Na4PdAu3Pb4 [C222]
functional: DFT (PBEsol)
average distance from Pd to its 10 nearest neighbors: 2.939 angstrom